Formula	Space group	System	Theory	Remark	Result
hydroxylated α-cristobalite SiO2(101) (single silanols, 4.9 OH/nm²)	-	band of the scissor of CH2 bonded to C and Mo (one mode per cell) at the reacting site after the step O-MoCl4* + BEt3 → O-MoEtCl3* + BEt2Cl (earlier: MoCl5 binds at O-H and loses Cl as HCl), lateral cell size 1.6 nm²	rev-vdW-DF2	not checked against measurements; the product may have lower forms	infrared intensity (per cell, field normal to the surface) 3.5 km/mol
uncoated rutile-phase SnO2(110)	-	ordered monolayer of the phosphonic acid C11H23O3P (R-PO(OH)2 → RPO3H* + H*, R = undec-10-enyl, H* on a surface anion), grafting density 3.11 molecules/nm², 2 per simulation cell	rev-vdW-DF2	this kind of calculation missed its lab check; sensitive to the slab's thickness; such changes were mostly too negative; a proton has passed between the heads, so the equation gives their average form	change in work function on coating (the step in the vacuum level, with no band bending) -1.18 eV
otherwise H-terminated 4H-SiC(000-1)	-	reaction PH3(g) → PH2* + H* (dissociative adsorption) at two neighbouring top atoms (bare C and bare C), 0.98 nm² slab cell	RPBE//r2SCAN+rVV10	not checked against measurements	adsorption energy before reaction (negative if bound) -0.97 eV; reaction energy (from the separated reactants to the product) -3.27 eV
cubic RuTi	Pm-3m, no. 221	Mn diffusion by exchange with a vacancy, substitutional on the Ru site, paired with V_Ru	optB86b-vdW on r2SCAN geometries	not checked against measurements; an upper bound; activation energies built on it missed their lab check	migration barrier (in all three dimensions) 4.05 eV; top of the highest hop in which the guest moves (above the lowest guest-vacancy pair) 3.43 eV